DFT results

Crystal & Symmetry & System & Functional & Lowest optical phonon at the zone centre (negative if imaginary) [cm⁻¹] \\
\hline
PbSi$_{2}$C$_{3}$ & Imm2 & uniaxial strain ε = +0.8% along [010] & GGA-PBE & 154.3 \\